HSE06 hybrid DFT run on GaAl7N8 [Cm], Ru on Ga's site, an ordered alloy, with the pure elements as reservoirs (remark: a hybrid suits this metal reservoir poorly; not checked against measurements) finished: E_form (EF at midgap) = 4.36 eV, favoured charge state with the Fermi energy at the middle of the band gap = 1 e, charge-state +2 formation energy (EF at the VB maximum) = 0.96 eV, charge-state +1 formation energy (EF at the VB maximum) = 1.75 eV, charge-state 0 formation energy (EF at the VB maximum) = 4.50 eV, charge-state -1 formation energy (EF at the VB maximum) = 7.94 eV
ωB97X-D3(BJ) run on gaseous AlBr3(CO)⁻, doublet, anion of: tribromo(carbonyl)aluminium finished: maximum Br-Al-C angle = 116 °